DFT results

Q: What does transition-state theory on rev-vdW-DF2//r2SCAN+rVV10 give for the etch step (*O)2SiF2 + HF(g) + H2O(g) → (*O)SiF3 + *OH + H2O(g) (HF breaking the Si-O back bond, with H2O as the proton's relay; once the site has reacted with 2 HF) on clean α-quartz SiO2(0001) with siloxane-bridge termination (in-plane cell area of 1.44 nm²) (remark: r2SCAN+rVV10 missed its lab check on barriers; the products lie above the transition state)?
A: The log10(k/s⁻¹) for barrier crossing from the adsorbed state at 25 °C is 5.4, the log10(k/s⁻¹) for barrier crossing from the adsorbed state at 250 °C is 7.3 and the log10(k/s⁻¹) for barrier crossing from the adsorbed state at 600 °C is 8.3.